Computed values

Crystal	Space group	Case	Functional	Energy relative to the unstrained cell [meV/atom]	Mean in-plane stress, positive in tension [GPa]
ordered PtCoGe0.5Si1.5	Pm	(001) plane strained biaxially by -2.4%	PET-MAD-S 1.6 (machine-learned potential)	15.43	-7.758